Computed values

When VS₂I₂(101) surface (P1̄) is calculated with r2SCAN+D4, the surface energy is 0.17 J/m2.

We ran r2SCAN on K₂SnSe₃(010) surface (P2₁/c) and found that its surface energy is 0.17 J/m2.

We ran HSE06 on In₂O(PO₄) (P1̄) and found that its calculated least direct gap is 3.60 eV and its calculated band gap with spin-orbit coupling is 3.35 eV.

When Sr₁₆CuCo₇Te₈O₄₈ (P1̄) is calculated with r2SCAN+U, the density is 6.03 g/cm³ and the energy above competing phases is 2 meV/atom.

When MnPSe₃(001) surface (C2/m) is calculated with r2SCAN+rVV10, the ionization energy is 5.74 eV.

We ran r2SCAN on Nb₄Re(112̄6) surface (R3̄m) and found that its work function is 3.78 eV.

When Li4MnW3O12 (P1) is calculated with r2SCAN+U, the density is 6.53 g/cm³ and the energy above competing phases is 69 meV/atom.

We ran r2SCAN on Ba₆La₂In₄O₁₅ (Cc) (remark: without LO-TO splitting) and found that its highest zone-center phonon frequency is 643 cm-1.